compound & theory & valence band discontinuity ΔE_v (positive if higher in the film) [eV] & conduction band discontinuity ΔE_c (positive if higher in the film) [eV] & experiment \\
\hline
monoclinic zinc tungstate (010)/rhombohedral gallium germanium telluride (0001) stack & r2SCAN+rVV10 with HSE06 band edges & -3.65 & -0.103 & - \\
cubic beryllium selenide (100)/4H silicon carbide (112̄0) stack & r2SCAN+rVV10 with HSE06 band edges & -0.311 & -0.117 & - \\
orthorhombic magnesium silicon nitride (100)/tetragonal SrAu₂O₄(100) stack & r2SCAN+rVV10 with HSE06 band edges & 1.25 & 3.71 & - \\
cubic lithium fluoride (100)/cubic ZrCoBi(100) stack & r2SCAN+rVV10 with HSE06 band edges & -5.90 & 4.66 & - \\
tetragonal lanthanum oxyfluoride (100)/hexagonal silver aluminate (101̄0) stack & r2SCAN+rVV10 with HSE06 band edges & 0.375 & 3.89 & - \\
cubic cuprous oxide (110)/cubic lanthanum zirconate (110) stack & r2SCAN+rVV10 with HSE06 band edges & 2.81 & -0.784 & - \\
cubic potassium fluoride (100)/rhombohedral AgScO₂(011̄2) stack & r2SCAN+rVV10 with HSE06 band edges & -3.50 & 1.37 & - \\
Fm-3m SrF2(110) on F-43m InP(100), fit 4 & r2SCAN+rVV10 with HSE06 band edges & -5.29 & 2.40 & the interface of SrF2 with InP: valence band offset 6.4 eV (in size, (001) face, photoemission), conduction band offset 3.46 eV (in size, (001) face, photoemission) \\